Within the study of doping limits (r2SCAN+rVV10, against HSE06's band edges), CdAsP [I212121] is found to have a n-type doping limit below the conduction-band bottom of -0.39 eV, a p-type doping limit above the valence-band top of 0.05 eV and a lower doping limit of -0.39 eV.
The (20-1) surface of Ni4Au2Si7 [C2/m] (no spin) was studied in r²SCAN, where its work function equals 4.94 eV.
Within r2SCAN+rVV10, triclinic Ga15Ge4MoSb8Te4 [P1, triclinic] is found to have a shear modulus of 25 GPa and a Young's modulus of 64 GPa.
Within r2SCAN+rVV10, the monoclinic Ag2CdGeS4(010) surface [Pc, monoclinic] is found to have an ionization energy of 5.98 eV.
P at an interstitial site (P_{i}) in trigonal Bi4GeSe7 [P-3m1, trigonal] was studied in r2SCAN+rVV10, against HSE06's band edges, where its defect's donor level, below the conduction-band bottom equals 0.14 eV, its defect's acceptor level, above the valence-band top equals 0.71 eV and its defect's deepest level, from the nearer band edge equals 0.14 eV.
the m-Al13Co4(001) surface [C2/m, monoclinic] (treated as non-magnetic) was studied in r²SCAN, where its surface energy equals 1.42 J/m².
LiLuCl4 [P2/c] was studied in r²SCAN, where its bulk modulus equals 20 GPa.
Within r2SCAN+rVV10, orthorhombic AgRb2S4V [Fddd, orthorhombic] is found to have a magnetic moment of 0.00 μB per atom.
Th2S3 [Pnma] was studied in r2SCAN+rVV10, where its shear modulus equals 50 GPa and its Young's modulus equals 128 GPa.
Within HSE, Zn4BeS5 [I-4] is found to have a volume of 18.7 Å³ per atom.
Within r2SCAN+rVV10, orthorhombic As4Rb2SiZn3 [C222, orthorhombic] is found to have a density of 4.85 g/cm³, an energy above competing phases of -4 meV/atom and a cohesive energy of 2.83 eV/atom.
rhombohedral Fe9Ti2Y [R-3m, rhombohedral] was studied in r²SCAN, where its largest atomic moment equals 2.67 μB, its magnetisation equals 1.23 T and its size of the spin polarisation at Fermi level equals 32 %.
Within r²SCAN, Ba8Sr7RuO2(O2)15 [P1] is found to have a volume of 15.8 Å³ per atom.
Ba2NbN3 [C2/c] was studied in r²SCAN, where its volume equals 20.2 Å³ per atom.
Pr2NiZn [Amm2] was studied in r²SCAN, where its formation energy equals -0.25 eV per atom.
orthorhombic Cu4Ge4ScY2 [Immm, orthorhombic] was studied in r²SCAN, where its formation energy equals -0.65 eV per atom.